Simulation summary

Formula & Space group & Functional & Result \\
\hline
InGa5P4As2 & P3m1 & GFN1-xTB (tight binding) & elastic stiffness c44 28.86 GPa; Poisson's ratio νH in the Hill approximation 0.283; HV (empirical estimate) 5.052 GPa; isotropic aggregate VP 5.020 km/s; transverse elastic wave velocity in the polycrystal 2.762 km/s; θD^el 321.1 K \\
Mo6Ge2P & P-62m & PET-OMat-S (machine-learned potential) & elastic stiffness c44 112.8 GPa; Poisson's ratio νH in the Hill approximation 0.330; isotropic aggregate VP 6.020 km/s; transverse elastic wave velocity in the polycrystal 3.030 km/s; θD^el 410.4 K \\
Mg2SCl2 & R-3m & PET-OMat-S+D3(BJ) (machine-learned potential) & elastic stiffness c44 12.14 GPa; Poisson's ratio νH in the Hill approximation 0.242 \\
ZnRhHfSc & P4mm & PBEsol & elastic stiffness c44 61.22 GPa; directionally averaged bare plasma frequency 4.345 eV; ħω_p,ab 4.618 eV; Drude plasma energy ħω_p along the c axis 3.738 eV; ρ0λ averaged over transport directions 10.96 10⁻¹⁶ Ω m²; (ρλ)_ab 9.786 10⁻¹⁶ Ω m² \\
Zn3MgS3Te & P3m1 & PET-OMAD-S+D3(BJ) (machine-learned potential) & elastic stiffness c44 16.49 GPa; Poisson's ratio νH in the Hill approximation 0.347; isotropic aggregate VP 4.660 km/s; transverse elastic wave velocity in the polycrystal 2.254 km/s; θD^el 271.9 K \\
YRbK2I6 & R3 & PET-MAD-S 1.6 (machine-learned potential) & elastic stiffness c44 4.98 GPa; Poisson's ratio νH in the Hill approximation 0.353; isotropic aggregate VP 2.101 km/s; transverse elastic wave velocity in the polycrystal 1.001 km/s; θD^el 91.38 K \\
BiTl3Se3 & R3m & PET-OMAD-S (machine-learned potential) & elastic stiffness c44 8.61 GPa; Poisson's ratio νH in the Hill approximation 0.331; isotropic aggregate VP 2.002 km/s; transverse elastic wave velocity in the polycrystal 1.006 km/s; θD^el 108.9 K \\
V4Ti4C3N & I4mm & MACE-MPA-0 (machine-learned potential) & elastic stiffness c44 117.6 GPa; Poisson's ratio νH in the Hill approximation 0.267; isotropic aggregate VP 8.667 km/s; transverse elastic wave velocity in the polycrystal 4.890 km/s; θD^el 718.8 K \\